First-principles data

Ti (space group Fm-3m), neutral B interstitial, 27-atom cell
functional: PBEsol
electronic density of states near the Fermi level (within about 0.4 eV): 1.477 states/eV per atom

SnMoS2Se2 (space group P3m1, no. 156), neutral Mo vacancy (V_Mo) (site 2 of 2), cell size N_atoms = 36
functional: r2SCAN+rVV10
electronic density of states near the Fermi level (within about 0.4 eV): 0.309 states/eV per atom

Sc2Co2SnSi (space group Fmm2)
functional: PBE
electronic density of states near the Fermi level (within about 0.4 eV): 0.920 states/eV per atom
degree of spin polarisation around EF: 4.86 %
highest spin moment of any atom: 0.051 μB

Zr8SiCN6 (space group C2/m, no. 12)
functional: r2SCAN
electronic density of states near the Fermi level (within about 0.4 eV): 0.295 states/eV per atom

intermetallic Li2Ga (space group Cmcm, no. 63)
functional: PBEsol
electronic density of states near the Fermi level (within about 0.4 eV): 0.254 states/eV per atom

Be (space group Cmcm, no. 63)
functional: PBE
electronic density of states near the Fermi level (within about 0.4 eV): 0.066 states/eV per atom
directionally averaged bare plasma frequency: 5.634 eV
(ρλ)_avg over directions: 19.57 10⁻¹⁶ Ω m²

cobalt nickel silicide (CoNi3Si8) (space group Pmmm, no. 47), neutral Co self-interstitial (Co_i), cell size N_atoms = 24
functional: PBE
electronic density of states near the Fermi level (within about 0.4 eV): 0.213 states/eV per atom

AuCu3Sn4 (space group P-3m1), Ge substituting for Sn (next to 3 Au and 3 Cu), 6.25% Ge
functional: PBEsol
electronic density of states near the Fermi level (within about 0.4 eV): 0.311 states/eV per atom